crystal & space group & system & functional & result \\
\hline
Mn1 Ni5 & Cmmm & under +2.25% shear between [100] and [010] & r²SCAN & calculated band gap E$_{g}$ 0.00 eV \\
In3 Ni2 & P$\bar{3}$m1 & +1% (11$\bar{2}$0) biaxial strain & r²SCAN & electronic DOS in a window of about ±0.2 eV centered on the Fermi energy 0.312 states/eV per atom; E$_{strain}$ 1.993 meV atom⁻¹; average in-plane normal stress (+ tensile, − compressive) 1.851 GPa \\